DFT results

| compound | symmetry | system | theory | average volume per atom [Å3/atom] |
|---|---|---|---|---|
| YGaO<sub>3</sub> | R3c, no. 161 | - | DFT (PBE) | 11.7 |
| HfNbTi<sub>2</sub>Si<sub>4</sub> | Pmm2, no. 25 | at 6 GPa | DFT (PBE) | 15.1 |
| MgCd3O4 | P-43m | - | MACE-MPA-0 (machine-learned potential) | 15.7 |
| PtNi<sub>2</sub> | P-3m1, no. 164 | - | DFT (PBEsol) | 12.3 |